Cd2Si2As3P (C2, #5); r²SCAN+D4; rigidity modulus: 37 GPa; E-modulus: 94 GPa
Cu2MgSiSeS3 (Cm, #8); DFT-r2SCAN; rigidity modulus: 31 GPa; E-modulus: 81 GPa
Cu4TiTe4 (P-43m, #215); DFT-r2SCAN; rigidity modulus: 27 GPa; E-modulus: 70 GPa
ScZr3CON2 (P4/mmm, #123); DFT-r2SCAN; rigidity modulus: 163 GPa; E-modulus: 397 GPa
TbZrSb (I4/mmm); r²SCAN+rVV10; rigidity modulus: 45 GPa; E-modulus: 116 GPa
CrVO4-type FeVO4; DFT-r2SCAN; rigidity modulus: 56 GPa; E-modulus: 141 GPa
In3Te2Se (I4/mmm, #139); r²SCAN+rVV10; rigidity modulus: 16 GPa; E-modulus: 44 GPa
CaBi2O6 (P-31m, #162); DFT-r2SCAN; rigidity modulus: 43 GPa; E-modulus: 112 GPa
TlTa2S4 (P-6m2, #187); r²SCAN+rVV10; rigidity modulus: 32 GPa; E-modulus: 81 GPa
NaYAu2 (Fm-3m, #225), spin polarisation off; DFT-r2SCAN; rigidity modulus: 20.4 GPa; E-modulus: 55.9 GPa
Tl2Hg3Se4 (C2/c, #15); r²SCAN+rVV10; rigidity modulus: 13 GPa; E-modulus: 34 GPa
CaZnBi2 (P4/nmm, #129); r²SCAN+rVV10; rigidity modulus: 20 GPa; E-modulus: 51 GPa
LaPrAl (P63/mmc); DFT-r2SCAN; rigidity modulus: 17 GPa; E-modulus: 46 GPa
CuCdVO4 (Cmcm, #63); r²SCAN+U+rVV10; rigidity modulus: 36 GPa; E-modulus: 100 GPa
Mg2Nb2O7 (P21/c, #14); DFT-r2SCAN; rigidity modulus: 39 GPa; E-modulus: 99 GPa
SrZrSe3 (Pnma); DFT-r2SCAN; rigidity modulus: 28 GPa; E-modulus: 70 GPa
ScMg5Pd6 (P2/m, #10); DFT-r2SCAN; rigidity modulus: 25 GPa; E-modulus: 70 GPa
Cs4TlBi3 (P21/c, #14); r²SCAN+rVV10; rigidity modulus: 6 GPa; E-modulus: 16 GPa
Zr3TiN4 (R-3m, #166); DFT-r2SCAN; rigidity modulus: 164 GPa; E-modulus: 408 GPa
Ag2C6H3O4SBr·H2O (P21/c); r²SCAN+rVV10; rigidity modulus: 9 GPa; E-modulus: 24 GPa
LaNi2Ga5 (Immm); DFT-r2SCAN; rigidity modulus: 56 GPa; E-modulus: 141 GPa
Cu5Si2 (C2/m, #12); DFT-r2SCAN; rigidity modulus: 55 GPa; E-modulus: 148 GPa
OsB (P-6m2, #187); DFT-r2SCAN; rigidity modulus: 233 GPa; E-modulus: 579 GPa
Ba3GaN3 (P63/m, #176); DFT-r2SCAN; rigidity modulus: 22 GPa; E-modulus: 57 GPa